Simulation summary

the gas-phase ligand exchange Ru(acac)3 + BH3 → RuH(acac)2 + BH2OC(CH3)(CHC(CH3)(O)), acac: acetylacetonate by ωB97X-D3(BJ) => transition-state entropy at 298 K and 1 bar (relative to the separated reactants, doublet path, step 1 of 2) -152.0 J/(mol K), zero-point contribution to the transition-state enthalpy (relative to the separated reactants, doublet path, step 1 of 2) 14.5 kJ/mol